We ran scalar-relativistic r²SCAN on the C + Rh system (two neutral atoms in free space) (lowest state identified, negative values mean the rhodium end is negative) and found that its dipole moment (0.15 Å apart) is 0.57 D, its dipole moment (0.2 Å apart) is 0.46 D, its dipole moment (0.25 Å apart) is -1.34 D, its dipole moment (0.3 Å apart) is 1.55 D, its dipole moment (0.35 Å apart) is 0.78 D and its dipole moment (0.4 Å apart) is -0.05 D.